GaN(10-10) with OH singly capping each uppermost Ga and H singly capping each uppermost N, at an adsorbed HF loading of 8.1 per nm², A = 0.99 nm² per surface cell by r2SCAN+rVV10 (remark: a rebuilt layer, which a real surface needn't reach) => modification-induced vacuum level shift, measured against the potential deep inside the slab -1.20 eV